DFT results

## BaCuCrS3 in P2_1/m
r2SCAN results
elastic constant (C46): -1.0 GPa

## C16H17N3O3 in P-1
r2SCAN+rVV10 results
electron effective mass: 10.00 m_e

## CsNiPdF6 in C2
r2SCAN+U results
formation energy: -2.12 eV/atom

## C8H5FO4 in P2_1/m
r2SCAN+rVV10 shifted to the HSE06 gap results
onset of direct absorption at 1 per μm: 4.31 eV
calculated onset above band gap: 0.21 eV
onset of direct absorption at 10 per μm: 4.40 eV
direct absorption at 589 nm: 0.00 per μm
efficiency of an ideal solar cell 0.5 μm thick by direct absorption: 0.0 %